Computed values

We ran r2SCAN with spin–orbit coupling on Co3RuIr4 [P4/mmm] and found that its orbital moments (spins along c, Ru) is 0.002 μB.
When Ta4MnCo [I422] is calculated with r2SCAN with spin–orbit coupling, the orbital moments (spins along c, Mn) is -0.024 μB and the orbital moments (spins along a, Ta) is -0.016 μB.